Simulation summary

At the HSE06 on r2SCAN geometries level, an In atom (neighbours O at 2.08, 2.09, 2.21, 2.23, 2.29 and 2.56 Å; nearest metal Zn at 2.84 Å; 5.76 Å from the defect) at an O vacancy (charge +1; the missing O was bonded to 1 In, 1 Ga and 1 Zn; nearest metals In at 2.3 Å, Zn at 2.6 Å, Zn at 2.8 Å, Ga at 2.9 Å and In at 3.1 Å) in low-density a-InGaZnO4 (ρ = 5.24 g/cm³) (remark: a learned potential made the glass; it may ionize in a larger cell; this form is never the stable one in HSE06) shows a s-projected atomic spin population (PAW sphere) of 0.003 electrons, a spin-up minus spin-down p occupancy of the atom's PAW sphere of 0.000 electrons and a local d spin magnetization in the PAW sphere of 0.000 electrons.